Simulation summary

Q: What does transition-state theory on rev-vdW-DF2//r2SCAN+rVV10 (no better than guessing on published processes) give for the initial uptake of HfCl4 after the inhibitor trimethoxy(propyl)silane (100 Pa; a layer with a one-molecule gap in each cell wherever it stays) on amorphous Si3N4 surface with 4.3 NH2 and 4.3 NH groups per nm², as against an amorphous SiO2 surface with 4.1 OH groups per nm² (p_precursor = 10 Pa) (remark: this method missed its lab check on sticking probabilities; first steps on ideal surfaces, not a film's selectivity; one patch of a glass that a learned potential made; the slab has a lower form; this approach missed its lab check on selectivity; uptake on Si3N4 may be too high)?
A: The log10 of the uptake rate ratio of Si3N4 to SiO2 at 150 °C is 0.1, the log10 of the uptake rate ratio of Si3N4 to SiO2 at 250 °C is 0.4 and the log10 of the uptake rate ratio of Si3N4 to SiO2 at 350 °C is 1.0.